First-principles data

HSE06 predicts that a Si dangling bond (backed by three Si, a centre of the Pb family) near the interface of SiO2 on Si(111) (0.8 Å into the Si from interface 2, Fermi level at the VBM of Si, against H2 molecules) (remark: one site in one model; not checked against measurements) has a formation energy relative to the H-passivated site (q = +1) of 1.12 eV, a formation energy relative to the H-passivated site (q = 0) of 1.21 eV and a formation energy relative to the H-passivated site (q = -1) of 2.17 eV.

HISS predicts that a •N≡Al2Ga center near the SiO2 interface with polar Al0.25Ga0.75N surfaces (within the Al0.25Ga0.75N layer, 1.0 Å from interface 2, where its N-polar (000-1) surface meets SiO2, EF at the Al0.25Ga0.75N VB edge, molecular H2 reference state) (remark: one site in one model; not checked against measurements) has a formation energy relative to the H-passivated site (q = 0) of 2.60 eV and a formation energy relative to the H-passivated site (q = -1) of 4.83 eV.

HISS predicts that a Si_3≡C• defect near the interface of SiO2 on the polar faces of 4H-SiC (1.0 Å into the 4H-SiC from interface 2, the C face, (000-1), of 4H-SiC against SiO2, Fermi level at the VBM of 4H-SiC, against H2 molecules) (remark: one site in one model; not checked against measurements) has a formation energy relative to the H-passivated site (q = +1) of 2.37 eV, a formation energy relative to the H-passivated site (q = 0) of 2.21 eV and a formation energy relative to the H-passivated site (q = -1) of 4.40 eV.

HISS gives an O dangling bond (backed by one Ge) near the interface of GeO2 on Ge(001) (model 2) (4.3 Å into the amorphous GeO2 from interface 2, Fermi level at the VBM of Ge, against H2 molecules) (remark: one site in one model; not checked against measurements) a formation energy relative to the H-passivated site (q = 0) of 3.23 eV and a formation energy relative to the H-passivated site (q = -1) of 2.47 eV.

r2SCAN predicts that a Si dangling bond (backed by three Si, a centre of the Pb family) near the interface of HfO2/SiO2 on Si(110) (0.8 Å into the Si from interface 1, the upper (110) face of Si against SiO2, Fermi level at the VBM of Si, against H2 molecules) (remark: one site in one model; not checked against measurements) has a formation energy relative to the H-passivated site (q = +1) of 1.13 eV, a formation energy relative to the H-passivated site (q = 0) of 1.09 eV and a formation energy relative to the H-passivated site (q = -1) of 1.74 eV.

HSE06+D3(BJ) gives a •O=Hf2 center near the interface of a-HfO2 with single-layer WSe2 (1.6 Å into the amorphous HfO2 from interface 1, Fermi level at the VBM of monolayer WSe2, against H2 molecules) (remark: one site in one model; not checked against measurements) a formation energy relative to the H-passivated site (q = 0) of 2.89 eV and a formation energy relative to the H-passivated site (q = -1) of 2.00 eV.

r2SCAN predicts that a •N≡Ga2Al center near the Si3N4 interface with polar Al0.25Ga0.75N surfaces (within the Al0.25Ga0.75N layer, 1.0 Å from interface 2, where its N-polar (000-1) surface meets Si3N4, EF at the Al0.25Ga0.75N VB edge, molecular H2 reference state) (remark: one site in one model; the defect moves or rebonds away from this site; not checked against measurements) has a formation energy relative to the H-passivated site (q = -1) of 2.40 eV.

r2SCAN gives the •Si≡N3 defect near the interface of Si3N4 on polar-face GaN (1.0 Å into the amorphous Si3N4 from interface 2, the N face, (000-1), of GaN against Si3N4, Fermi level at the VBM of GaN, against H2 molecules) (remark: one site in one model; not checked against measurements) a formation energy relative to the H-passivated site (q = +1) of -0.74 eV, a formation energy relative to the H-passivated site (q = 0) of 1.63 eV and a formation energy relative to the H-passivated site (q = -1) of 4.35 eV.

HSE06 predicts that a threefold-coordinated As with a dangling bond, bonded to one As, one Ga and one In, near the interface of Al2O3 on the As-terminated In0.5Ga0.5As(001) surface (0.9 Å into the In0.5Ga0.5As from interface 1, the upper As-terminated (001) face of In0.5Ga0.5As against Al2O3, Fermi level at the VBM of In0.5Ga0.5As, against H2 molecules) (remark: one site in one model; the carrier is trapped on other atoms nearby; not checked against measurements) has a formation energy relative to the H-passivated site (q = 0) of 0.58 eV.

HISS predicts that an N dangling bond (backed by three Ga) near the interface of HfO2 on GaN(0001) (1.3 Å into the GaN from interface 2, the N face, (000-1), of GaN against HfO2, Fermi level at the VBM of GaN, against H2 molecules) (remark: one site in one model; not checked against measurements) has a formation energy relative to the H-passivated site (q = 0) of 2.46 eV and a formation energy relative to the H-passivated site (q = -1) of 4.38 eV.

r2SCAN predicts that an O dangling bond (backed by one Si) near the interface of SiO2 on Si0.75Ge0.25(001) strained to Si (5.4 Å into the amorphous SiO2 from interface 1, Fermi level at the VBM of Si0.75Ge0.25, against H2 molecules) (remark: one site in one model; not checked against measurements) has a formation energy relative to the H-passivated site (q = -1) of 2.38 eV.

HISS gives a Si dangling bond (backed by two Si and one Ge) near the interface of HfO2/SiO2 on Si0.5Ge0.5(001) strained to Si (0.6 Å into the Si0.5Ge0.5 from interface 4, the lower (001) face of Si0.5Ge0.5 against SiO2, Fermi level at the VBM of Si0.5Ge0.5, against H2 molecules) (remark: one site in one model; not checked against measurements) a formation energy relative to the H-passivated site (q = +1) of 1.48 eV, a formation energy relative to the H-passivated site (q = 0) of 1.12 eV and a formation energy relative to the H-passivated site (q = -1) of 1.71 eV.

HISS predicts that a threefold-coordinated Ga atom with one dangling bond and three N neighbours, near the interface between Al2SiO5 and GaN(0001) (within the GaN layer, 0.8 Å from interface 1, where its Ga-polar (0001) surface meets Al2SiO5, EF at the GaN VB edge, molecular H2 reference state) (remark: one site in one model; not checked against measurements) has a formation energy relative to the H-passivated site (q = +1) of -2.42 eV, a formation energy relative to the H-passivated site (q = 0) of 0.99 eV and a formation energy relative to the H-passivated site (q = -1) of 5.11 eV.

r2SCAN gives a Si dangling bond back-bonded to three Si atoms near the Al2O3/Si(001) interface (0.6 Å into the Si from interface 2, the lower (001) face of Si against Al2O3, Fermi level at the VBM of Si, against H2 molecules) (remark: one site in one model; not checked against measurements) a formation energy relative to the H-passivated site (q = +1) of 1.40 eV, a formation energy relative to the H-passivated site (q = 0) of 1.16 eV and a formation energy relative to the H-passivated site (q = -1) of 1.66 eV.

HISS predicts that a Si dangling bond (backed by three N) near the interface of SiO2 on Si3N4 (6.8 Å into the amorphous Si3N4 from interface 1, Fermi level at the VBM of amorphous Si3N4, against H2 molecules) (remark: one site in one model; a nearby site is lower; a lower state of another sort isn't counted; not checked against measurements) has a formation energy relative to the H-passivated site (q = 0) of 1.63 eV.

HISS gives Si_2O≡Si dangling bond near the Si(001)/HfO2 interface (0.6 Å into the Si from interface 2, the lower (001) face of Si against HfO2, Fermi level at the VBM of Si, against H2 molecules) (remark: one site in one model; not checked against measurements) a formation energy relative to the H-passivated site (q = +1) of 0.92 eV, a formation energy relative to the H-passivated site (q = 0) of 1.39 eV and a formation energy relative to the H-passivated site (q = -1) of 2.72 eV.